Computed values

Formula	Space group	Case	Theory	Remark	b(⁹¹Zr) (axial hf coupling, A∥ = a + 2b) [MHz]
monoclinic O₂Zr	P2₁/c	Mg atom occupying a Zr lattice site complexed with a Ti atom occupying a Zr lattice site, charge -1, spin 1/2, about C1 symmetry, nucleus: Zr with 7 O at 2.03 to 2.26 Å, 2.21 Å from the atom with the most spin	HSE06	this charge is never the stable one; the isotropic part lacks core polarization	0.63